Simulation summary

Crystal & Symmetry & Case & Method & Remark & Result \\
\hline
Nb2WTaS8 & P3m1, no. 156 & - & rVV10 & - & bulk elastic modulus 55 GPa \\
RuCrTa2 & Fm-3m, no. 225 & - & GGA-PBEsol & - & average volume per atom 15 A^3/atom \\
CuMn5Pt6 & C2/m, no. 12 & - & r²SCAN & not the ground state & average volume per atom 15 A^3/atom \\
Ga3AlBSb5 & R3m & - & PET-OMAD-S (machine-learned potential) & - & ΔEf 0.1 eV atom⁻¹ \\
MoPt3 & Pm-3m & +0.75% biaxial strain in the (001) plane & MEAM (force field) & - & energy relative to the unstrained structure 1.003 meV/atom; average in-plane normal stress (+ tensile, − compressive) 1.408 GPa \\
bromine & I4/mmm, no. 139 & - & rev-vdW-DF2 & - & D(E) averaged from about 0.2 eV below to about 0.2 eV above EF 0.451 states/eV per atom; average vF 12.19 10⁵ m/s; ΔE relative to Cmce 144.0 meV/atom \\
AlSbSe & P21/m, no. 11 & using the AlBiSe cell parameters & r²SCAN+D3(BJ) & - & calculated minimum direct band gap 1.765 eV \\
Hf4Si5Ge3 & Cm, no. 8 & - & optB88-vdW & - & D(E) averaged from about 0.4 eV below to about 0.4 eV above EF 0.305 states/eV per atom \\
Li2CdSi & Fm-3m & - & r²SCAN & - & D(E) averaged from about 0.2 eV below to about 0.2 eV above EF 0.323 states/eV per atom; average vF 8.092 10⁵ m/s; G_VRH 17.56 GPa; VRH-averaged elastic modulus E 46.61 GPa; C11 46.44 GPa; C12 44.07 GPa \\
Ga4AgPd3Ca2 & P-4m2, no. 115 & under biaxial strain of +1% in the (001) plane & mBEEF & - & D(E) averaged from about 0.2 eV below to about 0.2 eV above EF 0.520 states/eV per atom \\
SbSeBr & P63mc & - & HSE06+D3 & - & average volume per atom 30 A^3/atom \\
NiAs-type SnIr & P63/mmc, no. 194 & under biaxial strain of -0.75% in the (11-20) plane & PET-OMAD-S (machine-learned potential) & - & energy relative to the unstrained structure 1.084 meV/atom; average in-plane normal stress (+ tensile, − compressive) -1.301 GPa \\